formula	space group	case	method	result
Cu2SiTe3	#9	at 300 kelvin	r²SCAN+rVV10	median mean free path of heat-carrying phonons 150 nm; v_median of heat-carrying phonons 2.1 km s⁻¹; median lifetime of heat-carrying phonons 65 ps
Mg2La3Sb3O14	#166	free carriers (electrons)	HSE06 with spin–orbit coupling	S (300 K, doping 1e+18 cm⁻³) -377 uV/K; S (300 K, doping 1e+19 cm⁻³) -190 uV/K; S (300 K, doping 1e+20 cm⁻³) -57 uV/K